First-principles data

According to r2SCAN+rVV10, MoCl5 adsorbed on a full inhibitor layer of dichlorodimethylsilane (bound by SiMe2Cl2 → SiC2H6* + 2 Cl*; 2.0 per nm²), less one molecule per cell, on clean (110) facet of W (1.48 nm² cell) (remark: the inhibitors move aside, over an unknown barrier) has a nearest-neighbour distance from the molecule's Cl to surface W of 2.44 Å, a nearest-neighbour distance from the molecule's Mo to surface W of 2.62 Å, a vertical distance of the precursor's Mo above the undisturbed layer's highest heavy atom of -1.4 Å and an adsorbate net charge from Bader analysis of -1.72 e.